First-principles data

[r2SCAN meta-GGA] rhombohedral Zr2Al4C5 (0001) surface [R-3m]: electron work function = 4.3 eV
[r2SCAN meta-GGA] monoclinic Ag2CdSiSe2S2 [C2]: density = 5.03 g/cm^3, energy relative to competing phases = 33 meV/atom, energy of cohesion = 3.30 eV/atom